When the removal of one surface atom as SiBr4(g) on Si₀.₅Ge₀.₅(100) p(2×2) buckled-dimer surface with 13.1 Br atoms nm⁻² adsorbed on the initially clean surface (1.23 nm² surface cell) is calculated with HSE06//r2SCAN+rVV10 (remark: not checked against measurements; a rebuilt layer, which a real surface needn't reach; an upper bound; one random arrangement of the alloy), the removal energy (at the easiest site found, with any ligands taken from the surface) is -0.50 eV.